## In₃Ag (I4/mmm, no. 139), (001) biaxial strain, ε = +1%
LDA results
cell volume per atom: 22.1 Å³ per atom

## Pb₄S₃Te (P1̄, no. 2)
PET-OMAD-S (machine-learned potential) results
cell volume per atom: 27.5 Å³ per atom

## KLaSn2O6 (P4/mmm), +1.6% biaxial strain in the (100) plane
PBEsol results
cell volume per atom: 13.7 Å³ per atom

## Zn₂CdMg₃Te₆ (P3m1, no. 156)
PBEsol results
cell volume per atom: 32.2 Å³ per atom

## GeSi₃O₈ (P2/m, no. 10), +1% strain applied along the [100] axis
PET-MAD-S 1.6 (machine-learned potential) results
cell volume per atom: 8.2 Å³ per atom

## LuCaKH₆ (P6̄m2, no. 187)
PBEsol results
cell volume per atom: 11.4 Å³ per atom

## AlNbTiLu (Pmm2, no. 25)
PET-MAD-S 1.6 (machine-learned potential) results
cell volume per atom: 19.4 Å³ per atom

## Sn₂SSe₃ (P3m1, no. 156)
LDA results
cell volume per atom: 23.8 Å³ per atom